Within r2SCAN+U, orthorhombic TiTaO4 (Cmmm, no. 65) is found to have a density of 7.07 g/cm³.
tetragonal SrMnBiH(102) surface (P4/nmm, no. 129) was studied in r2SCAN, where its ionization energy equals 3.7 eV.
trigonal Mg2Al2Ta2O9 (P-3c1, no. 165) (temperature: 300) was studied in Boltzmann equation in r2SCAN, where its mean lattice thermal conductivity in r2SCAN at 300 K equals 6.6 W/(m K), its lattice thermal conductivity in its worst direction at 300 K by the Boltzmann equation in r2SCAN equals 5.86 W/(m K), its ratio of the best direction's lattice thermal conductivity to the worst's at 300 K by the Boltzmann equation in r2SCAN equals 1.40, its mean width of the phonons, as a share of their frequency, at 300 K by the Boltzmann equation in r2SCAN equals 1.51 % and its share of the lattice thermal conductivity that is tunnelling between modes at 300 K by the Boltzmann equation in r2SCAN equals 9.16 %.
NaCl-type scandium monosulfide was studied in r2SCAN, where its root-mean-square Fermi velocity equals 7.66 10⁵ m/s, its plasma frequency along a equals 6.71 eV, its plasma frequency along b equals 6.71 eV and its plasma frequency along c equals 6.71 eV.
CaTi2O5 (Cmcm) (temperature: 300, carriers: holes, doping: 19) was studied in r2SCAN, where its polar phonon's effective energy equals 80 meV and its longitudinal modulus, as AMSET was given it equals 257 GPa.
L12 trinickel silicide (spin-orbit: if heavy) was studied in r2SCAN, where its resistivity at 300 K of a square wire 8 nm wide in r2SCAN, with any correction for spin-orbit coupling equals 61.6 μΩ cm.
tetragonal KMn2Bi2 (I4/mmm, no. 139) was studied in r2SCAN+rVV10, where its largest atomic moment equals 4.20 μB, its magnetisation equals 0.00 T, its size of the spin polarisation at Fermi level equals 0.00 % and its lead of parallel spins over the best other order equals -87 meV per magnetic atom.
Within HSE06, InGaTeO6 (P312) is found to have a calculated band gap of 3.5 eV.